First-principles data

Formula & Space group & Case & Method & Remark & Result \\
\hline
ZrTiVSe$_6$ & Cm, monoclinic & - & r2SCAN+D3(BJ) & - & E$_{form}$ -1.19 eV/atom \\
BiGaTe$_3$ & R3m, rhombohedral & same cell size and shape as BiSbTe$_3$ & MS-PBEl & doubtful: it relaxed to a cell whose proportions differ from the given one's by over 8% & N(E) within ~0.2 eV of E$_F$ 0.637 states/eV per atom \\
MnRh3Al2 & P4/mmm & - & MACE-MPA-0 (machine-learned potential) & not the ground state & compression modulus 194 GPa \\
Tl$_2$MnF$_6$ & P-3m1, trigonal & - & TM & - & mean atomic volume 14.9 Å³/atom \\
ScSeF & C2/m, monoclinic & same cell size and shape as InSeF & r2SCAN+D3(BJ) & - & calculated minimum direct energy gap 2.716 eV \\
C$_7$H$_6$ClN$_3$O$_4$S$_2$ & P1, triclinic & - & HSE06+D3 & doubtful & electron effective mass 4.72 mₑ \\
IrCo$_2$CuAl$_4$ & R-3m, rhombohedral & - & PET-OMat-S (machine-learned potential) & without LO-TO splitting & ω$_{max}$(Γ) 345 cm^-1 \\
TiIr & P4/mmm, tetragonal & - & SevenNet-l3i5 (machine-learned potential) & - & E$_{form}$ -0.87 eV/atom \\
MgAu$_2$SnSe$_4$ & I-4, tetragonal & - & DFT-HSE06 & - & E$_{form}$ -0.45 eV/atom \\
Na$_2$ZrSeO$_6$ & R-3, rhombohedral & +2% (0001) biaxial strain, out-of-plane dimension fixed & DFT (LDA) & - & calculated minimum direct energy gap 1.746 eV \\
RhNi$_7$ & Fm-3m, cubic & - & DFT (LDA) & - & lowest optical phonon frequency at Γ (imaginary shown as negative) 131.5 cm^-1 \\
Mg2HgZnS4 & I-42m & +2.25% shear strain between [100] and [001] & r2SCANh & - & calculated minimum direct energy gap 2.758 eV \\